{"formula": "m-HfO2(-111) fluorinated to 18.3 F atoms/nm²", "case": "one impact of a neutral 25 eV Cl atom, incident along the normal, aimed at a point 0.1 Å from the highest Hf atom, on a line that passes 0.54 Å from F 1.8 Å above the top and 0.10 Å from Hf at the top, slab at 0 K, at the moment of the greatest force on the projectile", "xc": "PBEsol on r2SCAN geometries", "remark": "not checked against measurements; one trajectory, not a mean", "potential energy with respect to the substrate at rest and the projectile at infinite separation [eV]": 8.68}
{"formula": "GaN(0001) surface with Cl at three-quarter coverage with respect to the top Ga layer", "case": "one impact of a neutral 35 eV Ar atom, incident along the normal, aimed at a point 0.1 Å from the middle of the widest gap between the top atoms, on a line that passes 0.89 Å from Ga 0.1 Å below the top and 0.96 Å from N 0.7 Å below the top, slab at 0 K, at the moment of the greatest force on the projectile", "xc": "DFT (r2SCAN)", "remark": "not checked against measurements; one trajectory, not a mean", "potential energy with respect to the substrate at rest and the projectile at infinite separation [eV]": 16.22}